{"formula": "TiTaNiGa₅", "sg": "P4/mmm, no. 123", "xc": "AM05+SOC", "DOS within ~0.2 eV of EF [states/eV per atom]": 0.770, "max. atomic spin moment ms [Bohr magnetons]": 0.293, "max. abs. orbital moment on a single atom [Bohr magnetons]": 0.017}
{"formula": "K2AcBiTe4", "sg": "P2/m", "xc": "PBEsol", "volume [Å³ per atom]": 38}
{"formula": "Sr₂ZrHfO₆", "sg": "Fm3̄m, no. 225", "xc": "r2SCAN+rVV10", "formation enthalpy [eV per atom]": -3.7}
{"formula": "ScMoN₂", "sg": "Pmm2, no. 25", "case": "lattice fixed to that of VMoN₂", "xc": "r²SCAN", "average nearest-neighbor distance [Å]": 2.086, "Sc-site bond length averaged over the 6 nearest neighbours [Å]": 2.148}
{"formula": "RuPt2Ni2Ga5", "sg": "P4mm", "xc": "WC", "DOS within ~0.2 eV of EF [states/eV per atom]": 0.421}
{"formula": "TiTaCo", "sg": "Fmmm", "case": "+4.5% biaxial strain in the (010) plane", "xc": "r²SCAN", "volume [Å³ per atom]": 15}
{"formula": "Sn₂SeTe", "case": "freestanding sheet", "xc": "LDA", "computed electronic band gap [eV]": 0.4}
{"formula": "CsRbSn₂O₃", "sg": "R3̄m, no. 166", "case": "+2.4% [11̄00]/[0001] shear strain", "xc": "PBEsol", "remark": "doubtful: the result may have an error that comes from the set-up or the analysis", "electron effective mass [m_0]": 0.28}
{"formula": "Mg₆GeO₈", "sg": "Fm3̄m, no. 225", "xc": "PBEsol", "remark": "doubtful", "hole effective mass (harmonic mean over directions) [m_0]": 1.121}
{"formula": "Ag₈In₃Sn", "sg": "R3m, no. 160", "case": "uniaxial strain ∥ [0001]: +1%", "xc": "HSE06", "DOS within ~0.4 eV of EF [states/eV per atom]": 0.305, "elastic strain energy [meV/atom]": 0.373, "uniaxial stress σ (positive in tension) [GPa]": 0.707}
{"formula": "potassium manganese trichloride", "sg": "Pm3̄m, no. 221", "xc": "PBEsol", "hole effective mass (harmonic mean over directions) [m_0]": 0.985, "max. atomic spin moment ms [Bohr magnetons]": 4.158, "measured": "KMnCl3 (β, Pnma): ordered moment = 3.78 μB (for Mn, spiral magnetic structure)"}
{"formula": "Sn₂GeSeTe₂", "sg": "P3m1, no. 156", "case": "-2% equibiaxial strain in (0001)", "xc": "PET-MAD-S 1.6 (machine-learned potential)", "volume [Å³ per atom]": 30}
{"formula": "Ga₃Al₃P₄Sb₂", "sg": "P3m1, no. 156", "xc": "HSE06", "formation enthalpy [eV per atom]": -0.4}
{"formula": "TiSn₃SSe₇", "sg": "Pm, no. 6", "xc": "r2SCAN+D3(BJ)", "smallest first-neighbour distance of titanium [Å]": 2.406, "distance from Ti to its farthest first-shell neighbor [Å]": 2.687}
{"formula": "BaSrRhGe", "sg": "R3m", "xc": "r2SCAN-L", "DOS within ~0.2 eV of EF [states/eV per atom]": 0.985, "⟨vF⟩ [10⁵ m/s]": 2.530}
{"formula": "Fe₆CoNi₅", "sg": "P2/m, no. 10", "xc": "PET-OMat-S (machine-learned potential)", "lowest optical-branch frequency at the BZ center (negative for an imaginary mode) [cm^-1]": 101.4}